With MACE-MPA-0 (machine-learned potential), we obtain for intermetallic Mn₅Al₆ [No. 71] a formation enthalpy of -0.24 eV/atom. Calculations on C₁₈H₁₀Cl₂As₂O₄ [No. 14] with rVV10 yield an electronic DOS in a window of about ±0.4 eV centered on the Fermi energy of 0.075 states/eV per atom, a GH of 8.53 GPa, an E_Hill of 21.92 GPa and a Poisson's ratio (Hill) of 0.285.